First-principles data

Within ωB97M-V//ωB97X-D3(BJ), gaseous LuI2⁻ (anion of: lutetium diiodide) is found to have a 2S+1 (ground state) of 1.
Within ωB97M-V//ωB97X-D3(BJ), gaseous AlMe(dmae)⁻ (anion of: (2-dimethylaminoethoxo)(methyl)aluminium) is found to have a 2S+1 (ground state) of 1.
Within ωB97M-V//ωB97X-D3(BJ), gaseous Zr(OiPr)⁻ (anion of: isopropoxozirconium) is found to have a 2S+1 (ground state) of 3.
Within ωB97M-V//ωB97X-D3(BJ), gaseous RhMe (name: methylrhodium) (remark: a ground state's spin is unsure) is found to have a 2S+1 (ground state) of 3.
Within ωB97M-V//PBE0-D3(BJ), gaseous AlH2 is found to have a ground-state 2S+1 of 2.
Within ωB97M-V//ωB97X-D3(BJ), gaseous MgI⁺ (cation of: magnesium monoiodide) is found to have a 2S+1 (ground state) of 1.
Within ωB97M-V//ωB97X-D3(BJ), gaseous PBr⁻ (anion of: phosphorus monobromide) is found to have a 2S+1 (ground state) of 2.
gaseous Ru(allyl)Br(CO)2 (name: (allyl)bromodicarbonylruthenium) was studied in ωB97M-V//ωB97X-D3(BJ), where its 2S+1 (ground state) equals 1.
Within ωB97M-V//ωB97X-D3(BJ), gaseous WH3⁻ (anion of: tungsten trihydride) is found to have a 2S+1 (ground state) of 5.
Within ωB97M-V//ωB97X-D3(BJ), gaseous La(iPr-fmd)2⁺ (cation of: bis(N,N'-diisopropylformamidinato)lanthanum) is found to have a 2S+1 (ground state) of 1.
gaseous NbH⁺ (cation of: niobium monohydride) was studied in ωB97M-V//ωB97X-D3(BJ), where its 2S+1 (ground state) equals 4.
Within ωB97M-V//PBE0-D3(BJ), gaseous Sn(OiPr)2 is found to have a ground-state 2S+1 of 1.